Computed values

LAK on r2SCAN geometries gives a Zn atom (bonded to 4 O; 2.53 Å from the defect) at interstitial H (charge +1; as a hydroxyl; nearest metals Zn at 2.3 Å, Zn at 2.4 Å, Ga at 2.5 Å, Zn at 2.5 Å and Zn at 2.5 Å) in amorphous GaZnO_x (Ga/Zn = 1/2) (remark: such values missed their lab check; a learned potential made the glass) a zinc-67 quadrupolar coupling C_Q of 24.3 MHz. HSE06 on r2SCAN geometries predicts that an In atom (with a share of the trapped electrons; neighbours O at 2.03, 2.26, 2.27 and 2.37 Å; nearest metal Zn at 2.72 Å; 5.41 Å from the defect) at interstitial H (charge -1; as a hydroxyl; nearest metals Zn at 2.4 Å, Zn at 2.4 Å, Zn at 2.6 Å, Zn at 2.8 Å and In at 2.9 Å) in amorphous InZnO_x (In/Zn = 1/5) (remark: such values missed their lab check, which had only other elements; a learned potential made the glass; it may ionize in a larger cell; metals trap two of the electrons, and in HSE06 such forms are almost never as stable as charge +1) has a ¹¹⁵In C_Q of -377 MHz and a quadrupolar asymmetry of 0.32. PBEsol on HSE06 geometries gives substitutional silver on the titanium site in antiferrodistortive strontium titanium oxide (charge state 0, total spin 1/2, approximate point group C1) (remark: this charge is never the stable one; some of the distortion may be the host's own) a total spin population on the Ag atoms of 0.34 electrons, a total spin population on the O atoms of 0.60 electrons, a total spin population on the Sr atoms of -0.01 electrons and a total spin population on the Ti atoms of 0.08 electrons. DFT-PBEsol predicts that O diffusion in the Ir bulk (remark: the same calculation in r2SCAN missed its lab check) has an interstitial O hop barrier of 2.35 eV.